## rhombohedral NbHfCSn (R3m), 1 GPa
PBEsol results
atomic volume: 18 A^3/atom

## rhombohedral ordered Ga0.5Al0.5P0.5Sb0.5 (R3m)
GW (G0W0@PBE) results
calculated direct band gap: 0.952 eV